Computed values

evGW0@r2SCAN predicts that GaAl4N5 in I4/m has a calculated E_g^dir of 5.732 eV.